DFT results

Si dangling bond with three O back bonds near the interface of SiO2 on 4H-SiC{0001} polar faces, 4.6 Å into the amorphous SiO2 from interface 1, the Si face, (0001), of 4H-SiC against SiO2, total charge 0, reaction: Si-H + HCl → Si-Cl + H2 by r2SCAN + harmonic transition-state theory (remark: one path at one site in one model; only H's modes are counted; no tunnelling; not checked against measurements) → kinetic isotope effect on the forward rate, hydrogen over deuterium (at 125 °C) 2.4, kinetic isotope effect on the forward rate, hydrogen over deuterium (at 400 °C) 1.9
a Ga dangling bond (backed by three N) near the interface of Si3N4 on the polar faces of GaN, 0.6 Å into the GaN from interface 1, the Ga face, (0001), of GaN against Si3N4, total charge 0, reaction: among the atoms of Ga-H + HF, a step that breaks Ga-H, Ga-F, Si-F and N-H and forms Ga-F and H-H by r2SCAN + harmonic transition-state theory (remark: one path at one site in one model; a more direct path may be much lower; only H's modes are counted; no tunnelling; not checked against measurements) → kinetic isotope effect on the forward rate, hydrogen over deuterium (at 125 °C) 2.6, kinetic isotope effect on the forward rate, hydrogen over deuterium (at 400 °C) 1.9, kinetic isotope effect on the reverse rate, hydrogen over deuterium (at 125 °C) 1.7, kinetic isotope effect on the reverse rate, hydrogen over deuterium (at 400 °C) 1.7
regular network O atom close to the interface in model 2 of amorphous SiO2 on amorphous InGaZnO4, 4.2 Å into the amorphous InGaZnO4 from interface 1, total charge +1, reaction: O-H → H on another O, sought towards the channel's middle by r2SCAN + harmonic transition-state theory (remark: one path at one site in one model; an end point may not be fully relaxed; more than one step, with one saddle converged; only H's modes are counted; no tunnelling; not checked against measurements) → kinetic isotope effect on the forward rate, hydrogen over deuterium (at 125 °C) 3.9, kinetic isotope effect on the forward rate, hydrogen over deuterium (at 400 °C) 2.4, kinetic isotope effect on the reverse rate, hydrogen over deuterium (at 125 °C) 4.0, kinetic isotope effect on the reverse rate, hydrogen over deuterium (at 400 °C) 2.4
a Si dangling bond (backed by three Si) near the interface of SiO2 on Si(001) (model 3), 0.8 Å into the Si from interface 2, total charge 0, reaction: Si• + H2 → Si-H + H by r2SCAN + harmonic transition-state theory (remark: one path at one site in one model; a doubtful saddle; no saddle lies above both ends; only H's modes are counted; no tunnelling; the same calculation in HSE06 missed its lab check) → kinetic isotope effect on the forward rate, hydrogen over deuterium (at 125 °C) 2.9, kinetic isotope effect on the forward rate, hydrogen over deuterium (at 400 °C) 1.9